Calculated properties

| Crystal | Space group | Method | Remark | Mixing enthalpy with respect to I4/mmm Ta₂Rh₂In and I4/mmm Nb₂Rh₂In [meV/atom] |
|---|---|---|---|---|
| TaNb3Rh4In2 | Amm2 | r2SCAN+rVV10 | doubtful: it includes the strain energy of another functional's geometry | 2.460 |